{"compound": "amorphous InGaZnO4 (cooled at 270 K/ps)", "system": "O atom (bonded to 1 In, 1 Ga and 1 Zn at 1.84 to 2.15 Å), defect-free, quenched sample 8", "method": "LAK on r²SCAN geometries", "remark": "such values missed their lab check; a learned potential made the glass", "NQCC C_Q for ¹⁷O [MHz]": 4.70}